Computed values

| Compound | Space group | Functional | Result |
|---|---|---|---|
| BaMn$_4$FeGaAs$_2$ | P4/mmm, tetragonal | r2SCAN | ρ 6.21 g cm⁻³; decomposition energy (negative if stable) 89 meV/atom; atomisation energy per atom 3.66 eV atom⁻¹; electronic DOS g(E$_F$) 0.17 per eV per atom |
| LiPr$_2$Ni$_2$ | P4/mbm, tetragonal | r2SCAN | ρ 6.16 g cm⁻³; electronic DOS g(E$_F$) 0.742 per eV per atom |
| Ca$_{10}$V$_6$O$_{25}$ | P$\bar{6}$, hexagonal | r2SCAN | ρ 3.13 g cm⁻³; decomposition energy (negative if stable) -11 meV/atom; atomisation energy per atom 6.02 eV atom⁻¹ |
| NdOI | P4/nmm, tetragonal | r²SCAN+rVV10 | ρ 6.26 g cm⁻³; decomposition energy (negative if stable) -158 meV/atom |
| Rb$_2$Cr$_4$O$_7$ | P2$_1$/m, monoclinic | r2SCAN | ρ 5.21 g cm⁻³; decomposition energy (negative if stable) 3 meV/atom; atomisation energy per atom 4.94 eV atom⁻¹ |
| NiPtP6 | C2/m | r2SCAN | ρ 5.73 g cm⁻³; decomposition energy (negative if stable) 69 meV/atom; atomisation energy per atom 4.23 eV atom⁻¹; electronic DOS g(E$_F$) 0.32 per eV per atom |
| L10 MnIr | P4/mmm | r2SCAN | ρ 15.14 g cm⁻³; decomposition energy (negative if stable) -132 meV/atom; atomisation energy per atom 5.65 eV atom⁻¹; electronic DOS g(E$_F$) 0.47 per eV per atom |
| Ba$_2$Zr$_3$Ir$_7$Pt$_2$Al$_5$ | Amm2, orthorhombic | r2SCAN | ρ 11.55 g cm⁻³; atomisation energy per atom 6.23 eV atom⁻¹; electronic DOS g(E$_F$) 0.346 per eV per atom |